near-interface N dangling bond with three Ga back bonds for SiO2 on polar-oriented GaN, 1.0 Å into the GaN from interface 2, the N face, (000-1), of GaN against SiO2, total charge 0, reaction: N• + H2 → N-H + H
functional: r2SCAN+rVV10
remark: one path at one site in one model; the reactants have a lower arrangement; not checked against measurements
forward reaction barrier: 0.37 eV

a C dangling bond (backed by three Si) near the interface of SiO2 on the polar faces of 4H-SiC, 0.8 Å into the 4H-SiC from interface 2, the C face, (000-1), of 4H-SiC against SiO2, total charge 0, reaction: C• + HF → C-F + H
functional: r2SCAN+rVV10
remark: one path at one site in one model; not checked against measurements
forward reaction barrier: 2.67 eV
E_TS − E_FS: 0.73 eV
energy of reaction (final minus initial state): 1.95 eV

an N dangling bond (backed by two Si) near the interface of Si4O5N2 on Si(001), 3.7 Å into the amorphous Si4O5N2 from interface 2, total charge 0, reaction: N-H → bare N + H on a nearby anion
functional: HSE06
remark: one path at one site in one model; not checked against measurements
forward reaction barrier: 2.94 eV
E_TS − E_FS: 0.36 eV
energy of reaction (final minus initial state): 2.58 eV

near-interface Si dangling-bond defect backed by one Si and two O in SiO2 on Si(110), 1.4 Å into the amorphous SiO2 from interface 1, total charge 0, reaction: Si-H → H in one of that atom's back bonds
functional: r²SCAN
remark: one path at one site in one model; the bonds that change differ from those named; a lower spin state wasn't relaxed; the same calculation in HSE06 missed its lab check
forward reaction barrier: 2.62 eV
E_TS − E_FS: 0.83 eV

regular Ge-O bond near the interface of GeO2 on Ge(001), 1.4 Å into the amorphous GeO2 from interface 1, total charge 0, reaction: Ge-O + HF → Ge-F + H-O
functional: RPBE
remark: one path at one site in one model; may include a change elsewhere in the stack; the bonds that change differ from those named; more than one step, with one saddle converged; the reactants have a lower arrangement; not checked against measurements
forward reaction barrier: 0.56 eV

O vacancy near the SiO2/Si0.75Ge0.25(001) interface, Si0.75Ge0.25 coherently strained to Si, 2.0 Å into the amorphous SiO2 from interface 1, total charge 0, reaction: Si-Si + H2O → Si-OH + H-Si
functional: r²SCAN
remark: one path at one site in one model; not checked against measurements
forward reaction barrier: 1.07 eV
E_TS − E_FS: 2.21 eV
energy of reaction (final minus initial state): -1.14 eV

V_O near the interface of HfO2/SiO2 on Si0.5Ge0.5(001) pseudomorphically strained to Si, 0.3 Å into the Si0.5Ge0.5 from interface 1, the upper (001) face of Si0.5Ge0.5 against SiO2, total charge 0, reaction: Si-Si + H2 → Si-H + H-Si
functional: RPBE
remark: one path at one site in one model; not checked against measurements
forward reaction barrier: 2.43 eV
E_TS − E_FS: 1.39 eV
energy of reaction (final minus initial state): 1.04 eV

Ge dangling bond with three Ge back-bonds in the near-interface region of Ge(001) covered by Al2O3, 0.7 Å into the Ge from interface 1, the upper (001) face of Ge against Al2O3, total charge 0, reaction: among the atoms of Ge• + HF, a step that breaks Ge-Ge and O-H and forms Ge-H and Ge-O
functional: HSE06
remark: one path at one site in one model; a more direct path may be much lower; not checked against measurements
forward reaction barrier: 1.84 eV
E_TS − E_FS: 0.04 eV

near-interface oxygen vacancy in a-SiO2/a-InGaZnO4, structural model 2, 5.4 Å into the amorphous SiO2 from interface 1, total charge 0, reaction: Si-Si + H2 → Si-H + H-Si
functional: r²SCAN
remark: one path at one site in one model; may include a change elsewhere in the stack; not checked against measurements
forward reaction barrier: 2.11 eV
E_TS − E_FS: 2.57 eV
energy of reaction (final minus initial state): -0.46 eV

Si DB with two Si and one O nearest neighbours near the interface of Si(001)/SiO2/HfO2:La, 0.5 Å into the Si from interface 1, the upper (001) face of Si against SiO2, total charge 0, reaction: Si• + H2 → Si-H + H
functional: HISS
remark: one path at one site in one model; the released atom ends up bonded, not free; may include a change elsewhere in the stack; the same calculation in HSE06 missed its lab check
forward reaction barrier: 0.92 eV

O-vacancy defect near the interface of an amorphous HfO2 film on amorphous SiO2, 5.5 Å into the amorphous HfO2 from interface 1, total charge 0, reaction: the O vacancy + H2 → 2 H on its cations
functional: r2SCAN+rVV10
remark: one path at one site in one model; not checked against measurements
forward reaction barrier: 0.07 eV
E_TS − E_FS: 2.26 eV
energy of reaction (final minus initial state): -2.19 eV

normal Si-Si bond near the interface between SiO2 and Si0.5Ge0.5(001) strained to the Si lattice constant, 1.6 Å into the Si0.5Ge0.5 from interface 1, total charge 0, reaction: among the atoms of Si-Si + H2O, a step that breaks Si-Si and O-H and forms Si-O, Si-H and Si-O
functional: HISS
remark: one path at one site in one model; a more direct path may be much lower; not checked against measurements
forward reaction barrier: 2.78 eV
E_TS − E_FS: 2.44 eV

a regular Zn-O bond near the interface of amorphous HfO2 on amorphous InGaZn4O7, 0.2 Å into the amorphous HfO2 from interface 1, total charge 0, reaction: among the atoms of Zn-O + H2O, a step that breaks O-Hf and O-H and forms Ga-O, Zn-O, Zn-O, O-Hf and O-H
functional: HISS
remark: one path at one site in one model; a more direct path may be much lower; an end point may not be fully relaxed; not checked against measurements
forward reaction barrier: 0.87 eV

regular O atom near the amorphous Al2O3/bixbyite In2O3(001) interface, 5.2 Å into the amorphous Al2O3 from interface 1, total charge +1, reaction: among the atoms of O-H, a step that breaks Al-O, Al-O and O-H and forms In-O, Al-O, Al-O, Al-O and O-H
functional: HISS
remark: one path at one site in one model; a more direct path may be much lower; not checked against measurements
forward reaction barrier: 0.84 eV
E_TS − E_FS: 1.56 eV

an N dangling bond (backed by three Ga) near the interface of Al2O3 on GaN(0001), 1.1 Å into the GaN from interface 2, the N face, (000-1), of GaN against Al2O3, total charge 0, reaction: among the atoms of N• + H2, a step that breaks N-H and forms N-H
functional: LC-ωPBE
remark: one path at one site in one model; a more direct path may be much lower; the dangling bond's spin starts on another atom; not checked against measurements
forward reaction barrier: 0.66 eV
E_TS − E_FS: 0.66 eV

dangling bond on an N atom bonded to two Si, near Si3N4/polar-GaN interfaces, 4.8 Å into the amorphous Si3N4 from interface 2, the N face, (000-1), of GaN against Si3N4, total charge 0, reaction: N• + H2 → N-H + H
functional: RPBE
remark: one path at one site in one model; not checked against measurements
forward reaction barrier: 0.02 eV
E_TS − E_FS: 0.33 eV
energy of reaction (final minus initial state): -0.31 eV

a Ga dangling bond (backed by three N) near the interface of Al2O3 on Al0.25Ga0.75N(0001), 0.9 Å into the Al0.25Ga0.75N from interface 1, the Ga face, (0001), of Al0.25Ga0.75N against Al2O3, total charge 0, reaction: Ga• + HCl → Ga-Cl + H
functional: r²SCAN
remark: one path at one site in one model; the released atom ends up bonded, not free; not checked against measurements
forward reaction barrier: 0.05 eV
E_TS − E_FS: 0.62 eV
energy of reaction (final minus initial state): -0.57 eV

a Ga dangling bond (backed by two As and one O) near the interface of Al2O3 on cation-terminated In0.5Ga0.5As(001), 0.5 Å into the In0.5Ga0.5As from interface 2, the lower cation-terminated (001) face of In0.5Ga0.5As against Al2O3, total charge 0, reaction: Ga-H + HF → Ga-F + H2
functional: r²SCAN
remark: one path at one site in one model; not checked against measurements
forward reaction barrier: 0.12 eV
E_TS − E_FS: 0.80 eV
energy of reaction (final minus initial state): -0.68 eV

host O atom near the interface of a-Al2O3 on a-InGaZn4O7, 3.7 Å into the amorphous InGaZn4O7 from interface 1, total charge +1, reaction: O-H → H on another O, sought towards the channel's middle
functional: HISS
remark: one path at one site in one model; the reactants have a lower arrangement; not checked against measurements
forward reaction barrier: 0.26 eV
energy of reaction (final minus initial state): 0.04 eV

threefold-coordinated N with a dangling bond (bonded to three Ga) near the HfO2/GaN(0001) interface, 1.1 Å into the GaN from interface 2, the N face, (000-1), of GaN against HfO2, total charge 0, reaction: N• + H2 → N-H + H
functional: LC-ωPBE
remark: one path at one site in one model; the released atom ends up bonded, not free; may include a change elsewhere in the stack; the start is hardly a minimum; not checked against measurements
forward reaction barrier: 0.10 eV
energy of reaction (final minus initial state): -1.34 eV

As dangling bond (back-bonded to two Ga and one Al) near the Al2O3/As-terminated GaAs(001) interface, 1.0 Å into the GaAs from interface 2, the lower As-terminated (001) face of GaAs against Al2O3, total charge 0, reaction: As• + H2 → As-H + H
functional: r²SCAN
remark: one path at one site in one model; the released atom ends up bonded, not free; not checked against measurements
forward reaction barrier: 0.48 eV

dangling bond on an N atom bonded to two Ga and one Al, near SiO2/polar-Al0.25Ga0.75N interfaces, 0.8 Å into the Al0.25Ga0.75N from interface 2, the N face, (000-1), of Al0.25Ga0.75N against SiO2, total charge 0, reaction: N• + H2 → N-H + H
functional: r²SCAN
remark: one path at one site in one model; the start is hardly a minimum; the reactants have a lower arrangement; not checked against measurements
forward reaction barrier: 0.01 eV
energy of reaction (final minus initial state): -0.67 eV

Si• with Ge, O and Si back bonds near the interface of HfO2/SiO2 on Si0.75Ge0.25(001) coherently strained to Si, 0.6 Å into the Si0.75Ge0.25 from interface 1, the upper (001) face of Si0.75Ge0.25 against SiO2, total charge 0, reaction: Si-F + H2O → Si-OH + HF
functional: HSE06
remark: one path at one site in one model; the molecule starts bonded to another atom; more than one step, with one saddle converged; not checked against measurements
forward reaction barrier: 3.26 eV

O-vacancy defect near the interface of an amorphous Al2O3 film on amorphous InGaZnO4, 5.1 Å into the amorphous Al2O3 from interface 2, total charge +2, reaction: H in the O vacancy + H on a nearby anion → the vacancy + H2
functional: HISS
remark: one path at one site in one model; not checked against measurements
forward reaction barrier: 1.15 eV

O-vacancy defect near the interface of an amorphous Al2O3 film on amorphous In3GaZn2O8, 1.7 Å into the amorphous In3GaZn2O8 from interface 2, total charge 0, reaction: the O vacancy + H2 → 2 H on its cations
functional: HISS
remark: one path at one site in one model; an end point may not be fully relaxed; not checked against measurements
forward reaction barrier: 1.03 eV
E_TS − E_FS: 1.27 eV
energy of reaction (final minus initial state): -0.24 eV

dangling bond on an N atom bonded to two Al and one Ga, near Si3N4/polar-Al0.25Ga0.75N interfaces, 0.8 Å into the Al0.25Ga0.75N from interface 2, the N face, (000-1), of Al0.25Ga0.75N against Si3N4, total charge 0, reaction: N• + H2 → N-H + H
functional: r2SCAN+rVV10
remark: one path at one site in one model; the released atom ends up bonded, not free; the start is hardly a minimum; the H2 is bound to the site; not checked against measurements
forward reaction barrier: 0.00 eV

a regular O atom near the interface of amorphous HfO2 on amorphous In2O3, 0.7 Å into the amorphous HfO2 from interface 2, total charge +1, reaction: O-H → H on another O, sought towards the channel's middle
functional: r²SCAN
remark: one path at one site in one model; not checked against measurements
forward reaction barrier: 0.82 eV
E_TS − E_FS: 1.05 eV
energy of reaction (final minus initial state): -0.23 eV

silicon dangling bond with two Si neighbors and one O neighbor, near the interface between Si(001) and Al2O3, 0.6 Å into the Si from interface 1, the upper (001) face of Si against Al2O3, total charge +1, reaction: Si-H + H in a bond of the channel → bare Si + H2
functional: HISS
remark: one path at one site in one model; an end point may not be fully relaxed; more than one step, with one saddle converged; the same calculation in HSE06 missed its lab check
forward reaction barrier: 1.08 eV

regular Si-O bond near the interface of orthorhombic Hf0.5Zr0.5O2(100) on amorphous SiO2, 0.6 Å into the amorphous SiO2 from interface 1, total charge 0, reaction: among the atoms of Si-O + H2O, a step that breaks Hf-O, Hf-O and O-H and forms Hf-O and O-H
functional: r2SCAN+rVV10
remark: one path at one site in one model; a more direct path may be much lower; not checked against measurements
forward reaction barrier: 1.83 eV
E_TS − E_FS: 0.34 eV

O-vacancy defect near the interface of an amorphous HfO2 film on amorphous In3GaZn2O8, 1.4 Å into the amorphous HfO2 from interface 2, total charge +2, reaction: H in the O vacancy + H on a nearby anion → the vacancy + H2
functional: r²SCAN
remark: one path at one site in one model; the H2 is bound to the site; an end point may not be fully relaxed; may include a change elsewhere in the stack; the path dips below its start; not checked against measurements
forward reaction barrier: 1.25 eV
energy of reaction (final minus initial state): 0.90 eV

Ge dangling bond with three Ge back-bonds in the near-interface region of Ge(001) covered by SiO2, 0.7 Å into the Ge from interface 1, total charge 0, reaction: Ge• + H2 → Ge-H + H
functional: LC-ωPBE
remark: one path at one site in one model; not checked against measurements
forward reaction barrier: 1.35 eV
E_TS − E_FS: 0.15 eV
energy of reaction (final minus initial state): 1.20 eV

Si dangling bond back-bonded to two N and one O near the Si2N2O/Si(001) interface, 3.5 Å into the amorphous Si2N2O from interface 1, total charge 0, reaction: Si• + H2 → Si-H + H
functional: r2SCAN+rVV10
remark: one path at one site in one model; not checked against measurements
forward reaction barrier: 0.24 eV
E_TS − E_FS: 0.09 eV
energy of reaction (final minus initial state): 0.15 eV